Task: estimate the r2SCAN molecular dynamics result for one impact of a neutral 25 eV O atom on clean β-Si3N4 (0001) surface after reconstruction (normal incidence, aimed 0.1 Å from the highest Si atom, along a line passing 0.10 Å from Si 0.6 Å below the top and 1.66 Å from N at the top, slab at 0 K) (remark: not checked against measurements; one trajectory, not a mean).
Answer: kinetic energy retained by the reflected oxygen 2.97 eV, fraction of incident energy retained by the reflected O 11.9 %, polar exit angle θf of scattered O, measured from the normal 39 deg and scattering angle of reflected O relative to the incident direction 141 deg